HSE06@PBE gives In2Ge2O7 (Fd-3m) a calculated minimum vertical band gap of 3.042 eV. Measurements on In2Ge2O7 (C2/m) find a band gap of 4.43 eV.